1. Hf2PSe in R3m: r2SCAN a-axis length 3.641 Å, c lattice constant 19.61 Å, density ρ 10.33 g/cm^3, mean nearest-neighbor separation 2.589 Å, shortest interatomic distance 2.527 Å
2. SSe6Zn7 in Imm2, neutral vacant zinc site (Va_Zn) (site 3 of 4), 28-site supercell, all Δμ = 0 relative to the elemental phases: r2SCAN formation energy E_f 3.73 eV
3. Cd2ZnSeTe2 in P3m1, Cl substituting for Se (next to 3 Cd and 1 Zn), 1 in 6: HSE06 (remark: doubtful: a missing or small moment may come from starting with too little spin, or none) total spin moment per cell 0.000 μ_B, largest local spin magnetic moment μ_spin 0.000 μ_B
4. Ba5LaO6 in C2/m, neutral vacant barium site (Va_Ba) (site 2 of 3), 36-site supercell, all Δμ = 0 relative to the elemental phases: HSE06 (remark: doubtful: it includes the strain energy of another functional's geometry) formation energy E_f 0.39 eV
5. ordered Hg0.25Zn0.25Cd0.5S in Amm2: WC formation energy per atom -0.66 eV/atom
6. OSSn in Imma: PBEsol formation energy per atom -0.98 eV/atom
7. La4PS2Se in I-4m2: HSE12s computed band-gap energy 0.00 eV
8. Bi3SbY4 in P2/c, tellurium substitutional on bismuth (Te_Bi) (site 3 of 3), 16.7% Te doping: MN15-L density of states within about 0.4 eV of the Fermi energy 0.218 states/eV per atom